Computed values

With DFT (r2SCAN), we obtain for an In monovacancy complexed with H in an interstitial position in CuAu-type In₀.₅Ga₀.₅As (In and Ga in alternate (001) planes (the real alloy is mostly random), charge -2, atom: As with 1 H at 1.51 Å, 2 Ga at 2.49 Å and 1 In at 2.64 Å, 1.5 Å from the defect) a QTAIM atomic charge of As in the ground state of -0.28 e and an As Bader charge variation ΔQ with respect to the perfect lattice of 0.41 e.

With DFT (r2SCAN), we obtain for a Ga monovacancy complexed with H in an interstitial position in zinc-blende GaAs [F4̄3m] (charge -2, atom: As with 1 H at 1.51 Å and 3 Ga at 2.45 Å, 1.5 Å from the defect) a QTAIM atomic charge of As in the ground state of -0.27 e and an As Bader charge variation ΔQ with respect to the perfect lattice of 0.40 e.